We ran DFT (r2SCAN) on a Zn atom (bonded to 4 O; 3.82 Å from the defect) at an O vacancy (charge +2; the missing O was bonded to 1 In, 1 Ga and 2 Zn; nearest metals Zn at 1.9 Å, Ga at 2.4 Å, Zn at 2.5 Å, In at 2.6 Å and Ga at 3.4 Å) in InGaZnO4 in the amorphous state (remark: not checked against measurements; a learned potential made the glass; includes a lasting rearrangement of the glass; without the cell's charged background, about 0.2 eV higher per unit of positive charge; with the core hole its sign may differ) and found that its initial-state Zn 1s binding energy relative to the average for zinc in the defect-free film is 0.14 eV and its initial-state Zn 1s core-level binding energy shift relative to the same atom in the defect-free structure is -0.16 eV.